First-principles data

Task: estimate the r2SCAN+U result for BiMnVO5 (P-1).
Answer: net magnetization 0.00 μB per atom

Q: What does r2SCAN meta-GGA give for tetragonal Ti4TaC5 (I4/m)?
A: The net magnetization is 0.00 μB per atom.

Q: What does r2SCAN+rVV10 give for tetragonal Hf3Sn (I4/mmm)?
A: The net magnetization is 0.00 μB per atom.

Task: estimate the r2SCAN meta-GGA result for UNiGa5 (P4/mmm).
Answer: net magnetization 0.00 μB per atom

Q: What does HSE06 hybrid DFT give for monoclinic InAsTe3 (P2_1/c)?
A: The net magnetization is 0.00 μB per atom.

Q: What does r2SCAN+U+rVV10 give for monoclinic Tl2Mn3F8 (C2/m) (remark: the magnetic order is undecided)?
A: The net magnetization is 1.15 μB per atom.

Q: What does r2SCAN meta-GGA give for orthorhombic PtGe2 (Pnnm)?
A: The net magnetization is 0.00 μB per atom.

Q: What does r2SCAN meta-GGA give for tetragonal LaZr4N4 (I4/m)?
A: The net magnetization is 0.00 μB per atom.